Task: estimate the r2SCAN molecular dynamics result for a knocked-on aluminum atom in aluminium fluoride (176-atom α-AlF3 supercell at 0 K, 6-fold F-coordinated recoil atom, v ∥ [-0.73 1 -0.27 0.68], 43° to the nearest bond, b = 0.8 Å for the F atom 3.6 Å ahead) (remark: not checked against measurements; from the kinematics of one head-on collision with a free atom).
Answer: minimum Xe ion energy to give the threshold recoil (for any lasting damage) 50.2 eV and minimum electron energy to give the threshold recoil (for any lasting damage) 275 keV